| formula | space group | system | method | remark | result |
|---|---|---|---|---|---|
| Co4Pd | No. 166 | - | PBEsol | - | polycrystalline transverse sound velocity 3.284 km s⁻¹; θD from the mean sound velocity 484.6 K |
| AgCuIn2Se4 | No. 121 | (100) surface, film 11.8 angstroms in thickness | PET-OMAD-S (machine-learned potential) | - | surface energy γ 0.76 J m⁻² |
| NbIrCo4 | No. 216 | - | HSE06 | doubtful: the run may have ended in a false, metastable or unconverged electronic or spin state | DOS near EF (about ±0.4 eV) 0.452 states/eV per atom; degree of spin polarisation around EF -74.52 %; largest on-site spin moment 2.204 μ_B |
| Co5Pt4 | - | (110) film, approx. thickness: 11 Å, orientation: {100} (parent cubic basis), substitution: Cu for outermost Co | r²SCAN | - | DOS near EF (about ±0.2 eV) 0.618 states/eV per atom; degree of spin polarisation around EF -50.30 %; largest on-site spin moment 2.099 μ_B |
| hexagonal LaH3O3 | - | (0001) surface, film 5.7 angstroms in thickness | BLYP | doubtful: it includes the strain energy of another functional's geometry | surface energy γ 0.56 J m⁻² |
| Zr4PtAg | No. 123 | neutral zirconium-on-silver antisite defect, 24-atom supercell | r²SCAN | - | DOS near EF (about ±0.4 eV) 0.759 states/eV per atom |
| AgAuN2O6 | No. 3 | - | r²SCAN | doubtful | CBM effective mass 1.02 m0 |
| LaAlS3 | No. 167 | - | PBEsol | doubtful: the cell and its end members may not have kept one structure | E_mix (ref. La2S3 and Al2S3, both R-3c) 3.723 meV/atom |
| La2PdCu3As4 | No. 115 | neutral oxygen interstitial, 30-site supercell, all Δμ = 0 relative to the elemental phases | vdW-DF2 | doubtful: it includes the strain energy of another functional's geometry | energy of formation -1.95 eV |
| CaY2Se4 | No. 74 | phosphorus at the selenium position (4-fold site), substituted fraction x = 1/32 | optPBE-vdW | - | computed HOMO-LUMO gap 0.411 eV |
| Ca3Ir2Si4 | No. 12 | strontium at the calcium position (8-fold site), substituted fraction x = 1/9 | HSE06 | - | DOS near EF (about ±0.4 eV) 0.329 states/eV per atom |
| SiSn | No. 69 | neutral lithium interstitial, 48-atom supercell | HSE06 | - | DOS near EF (about ±0.4 eV) 0.145 states/eV per atom |
| MgCdHg2Se4 | No. 99 | - | HSE06 | - | DOS near EF (about ±0.4 eV) 0.232 states/eV per atom |
| NaBi2TaO6 | R3 | neutral Ta vacancy, 40-atom cell | OFR2 | - | net μ_spin per cell 0.994 μ_B; largest on-site spin moment 0.058 μ_B |
| CdZn4S3Te2 | No. 44 | (010) surface, film 4.1 angstroms in thickness | r2SCAN+D3(BJ) | doubtful: it includes the strain energy of another functional's geometry | surface energy γ 0.44 J m⁻² |
| Cd6ZnTe7 | No. 160 | neutral vacancy on the cadmium sublattice (site 5 of 6), 42-atom supercell | PBEsol | - | avg. 1NN radial relaxation around the defect (+ outward, − inward) -0.303 Å; largest atomic shift in the host crystal 0.380 Å |
| molybdenum mononitride | No. 156 | titanium at the molybdenum position, substituted fraction x = 1/18 | r²SCAN | - | unit-cell parameter a 2.861 Å; cell length c 2.831 Å; mean dopant-site bond length (CN = 6) 2.150 Å; relative change in volume per atom -0.388 % |
| PtAuAg2 | R-3m | - | PBEsol | - | V/N 16.1 Å³/atom |
| Y2Pt5Si2 | No. 123 | neutral vacancy on the platinum sublattice (next to 2 Si), 36-site supercell, all Δμ = 0 relative to the elemental phases | r2SCAN+SOC | doubtful: it includes the strain energy of another functional's geometry | energy of formation 1.72 eV |
| Ge3C5 | No. 8 | - | RPA@r2SCAN | - | ΔEf 0.64 eV atom⁻¹ |
| WMo3S7Se | No. 8 | neutral vacancy on the sulfur sublattice (site 6 of 7), 24-atom supercell | r2SCAN+D3(BJ) | - | avg. 1NN radial relaxation around the defect (+ outward, − inward) -0.034 Å; largest atomic shift in the host crystal 0.041 Å |
| UReB4 | No. 65 | hafnium at the uranium position, substituted fraction x = 1/4 | PBEsol | - | DOS near EF (about ±0.4 eV) 0.622 states/eV per atom |
| La2NiPtO6 | C2/m | Al substituting for Ni, 1 in 4 | r2SCANh | not the ground state; doubtful: the k-mesh, or the interpolation on it, may be too coarse | computed HOMO-LUMO gap 0.333 eV |
| lithium manganese(III) oxide | No. 70 | lead at the lithium position, substituted fraction x = 1/8 | r²SCAN | - | computed largest spacing between adjacent energy levels near the Fermi level 0.462 eV; computed HOMO-LUMO gap 0.462 eV |